Compound, Case, Method, Remark, Result
"Ge(100)-(2×1):H, one H per surface dimer atom", "reaction Ge-H* + ZnEt2 → Ge-Et* + ZnHEt (ligand's swap with surface hydrogen), A = 1.28 nm² per surface cell", HSE06-D3(BJ)//r2SCAN+rVV10, not checked against measurements, "ΔE_ads before reaction (negative if bound) -0.69 eV; energy change on going from the separated reactants to the separated products -0.27 eV; energy change from the separated reactants to the separated products, at the energetically preferred site found -0.33 eV; ΔE_rxn from the separated reactants to the adsorbed products, prior to desorption -0.83 eV; E_des (product) 0.56 eV"
non-crystalline SiO2 with free OH at an areal density of 1.4 nm⁻², "etch step (*O)2SiF2 + H2O(g) → (*O)SiF2(OH) + *OH (H2O breaking the Si-O back bond; once the site has reacted with 1 HF), 1.45 nm² slab cell, reaction at the Si with starting bonds of 1.58 and 1.58 Å to F and 1.59 and 1.61 Å to O, of which the 1.61 Å one is cleaved", rev-vdW-DF2//r2SCAN+rVV10, "not checked against measurements; one patch of a glass that a learned potential made; one site of one small amorphous model; the surface is metastable, as it has a lower form", energy of adsorption before reaction (negative = favourable) -0.44 eV; product energy minus the sum of the isolated reactant energies -0.83 eV
clean GaAs(110) surface, "reaction Sb(CH3)3(g) → Sb(CH3)2* + CH3* (dissociative adsorption; Sb(CH3)2 goes to the As atom and CH3 to the Ga atom) at two top atoms that face each other across a trough (bare Ga and bare As), A = 1.35 nm² per surface cell", r2SCAN+rVV10, not checked against measurements, "ΔE_ads before reaction (negative if bound) -1.14 eV; reaction energy with the separated reactants as the zero of energy, to the product -0.74 eV"
otherwise H-covered Si(001)-2×1 with rebonded SB steps, "reaction SiH3CH3(g) → SiH3* + CH3* (dissociative adsorption) at the two atoms of the upper terrace's last dimer (bare Si and bare Si), 4.73 nm² cell", rev-vdW-DF2//r2SCAN+rVV10, not checked against measurements; a bare dimer is flat rather than buckled in some state, "ΔE_ads before reaction (negative if bound) -0.34 eV; reaction energy with the separated reactants as the zero of energy, to the product -2.12 eV"
(0001) surface of β-Si3N4 terminated by NH2 (6.0 nm⁻²) and NH (6.0 nm⁻²), "etch step (*N)2(*NH)Si(CH3) + HF(g) → (*N)2(*NH)SiF + CH4(g) (HF replacing CH3), simulation cell of 1.50 nm²", rev-vdW-DF2//r2SCAN+rVV10, not checked against measurements, energy of adsorption before reaction (negative = favourable) -0.74 eV; ΣE(isolated products) − ΣE(isolated reactants) -1.70 eV; ΔE (separated reactants → adsorbed products) -1.83 eV; energy required to desorb the volatile reaction product 0.13 eV
"hydroxylated wurtzite-structure ZnO(10-10) slab with 3.0 on-top OH, 3.0 bridging OH and 3.0 H2O per nm²", "reaction O-H* + SiH2(NEt2)2 → O-SiH2(NEt2)* + HNEt2 (first ligand exchange), A = 1.34 nm² per surface cell", HSE06-D3(BJ)//r2SCAN+rVV10, not checked against measurements, "ΔE_ads before reaction (negative if bound) -0.85 eV; energy change on going from the separated reactants to the separated products 0.18 eV; energy change from the separated reactants to the separated products, at the energetically preferred site found -1.01 eV"
LiF(100), "ligand transfer F* + SiCl3(CH3) → Cl* + SiFCl2(CH3), which hands Cl to a top Li atom (originally bonded to 5 F), 1.18 nm² cell", HSE06-D3(BJ)//r2SCAN+rVV10, not checked against measurements, "adsorption energy of the reactant in the initial state, negative when bound -0.63 eV; ΔE_rxn (separated reactants → adsorbed products, before desorption) 0.24 eV; net reaction energy including product desorption, relative to the separated reactants, for the lowest-energy surface form found -0.32 eV"
"(-111) surface of monoclinic HfO2, hydroxylated with 2.3 terminal and 2.3 bridging OH per nm²", "reaction O-GaMe2* + H2O → O-GaMe(OH)* + CH4 (co-reactant's ligand exchange; following O-H* + GaMe3 → O-GaMe2* + CH4; the grafted Ga is bonded to one O and one OH of the surface), in-plane supercell area of 1.31 nm²", RPBE//r2SCAN+rVV10, not checked against measurements, "pre-reaction adsorption energy (negative = energetically favorable) -0.73 eV; final-state energy with the by-product desorbed, referenced to the isolated reactants -1.56 eV; energy of the adsorbed products relative to the separated reactants, prior to desorption -1.34 eV; energy cost of releasing the product molecule from the surface into the gas phase -0.22 eV"
AlN(10-10) surface with one NH2 bonded to each topmost Al atom and one H to each topmost N atom, "reaction N-H* + ZrCl4 → N-ZrCl3* + HCl (first ligand exchange), in-plane supercell area of 0.93 nm²", HSE06-D3(BJ)//r2SCAN+rVV10, not checked against measurements, pre-reaction adsorption energy (negative = energetically favorable) -2.36 eV
"InAs (110) surface, no adsorbates", "etch step CF3I(g) → CF3 (on 1 In) + I (on 1 As) (CF3I breaking its C-I bond), surface area of 1.57 nm² per cell", rev-vdW-DF2//r2SCAN+rVV10, not checked against measurements, "adsorption energy of the reactant in the initial state, negative when bound -0.54 eV; reaction energy with the separated reactants as the zero of energy -0.59 eV"
bare (111)-oriented Cu2O substrate, "etch step CH2F2(g) → CH2F (on 1 Cu) + F (on 1 Cu), with the surface's Cu-Cu and Cu-Cu formed (CH2F2 breaking its C-F bond), simulation cell of 1.24 nm²", rev-vdW-DF2//r2SCAN+rVV10, "not checked against measurements; the surface is metastable, as it has a lower form", energy of adsorption before reaction (negative = favourable) -0.30 eV; product energy minus the sum of the isolated reactant energies 0.14 eV
bare GaN(10-10) facet, "reaction H2 → H* + H* (dissociative adsorption), A = 0.99 nm² per surface cell", HSE06-D3(BJ)//r2SCAN+rVV10, not checked against measurements, "ΔE_ads before reaction (negative if bound) -0.20 eV; reaction energy with the separated reactants as the zero of energy, to the product -1.52 eV; best-site reaction energy, separated reactants to product (best of the sites found) -2.01 eV"
hydroxylated α-Al2O3(0001) slab carrying 15.3 bridging OH groups per square nanometre, "reaction O-H* + Al(acac)3 → O-Al(acac)2* + Hacac (first ligand exchange), in-plane supercell area of 1.37 nm²", HSE06-D3(BJ)//r2SCAN+rVV10, not checked against measurements; a bond of the adsorbed molecule has already changed; includes a rearrangement of the surface, pre-reaction adsorption energy (negative = energetically favorable) -1.61 eV
(11-20) surface of α-AlF3, "ligand transfer F* + Hhfac → hfac* + HF, which hands hfac to a top Al atom (originally bonded to 5 F), surface area of 1.39 nm² per cell", ωB97M-V//r2SCAN+rVV10, not checked against measurements, "adsorption energy of the reactant in the initial state, negative when bound -1.86 eV; energy change of reaction, separated reactants to products after desorption -1.32 eV; ΔE_rxn (separated reactants → adsorbed products, before desorption) -0.86 eV"
bare TiO2(110) (rutile), "reaction AlMe3 → AlMe2* + Me* (dissociative adsorption), A = 1.15 nm² per surface cell", r2SCAN+rVV10, not checked against measurements; sensitive to the slab's thickness, "ΔE_ads before reaction (negative if bound) -1.57 eV; best-site reaction energy, separated reactants to product (best of the sites found) -2.26 eV"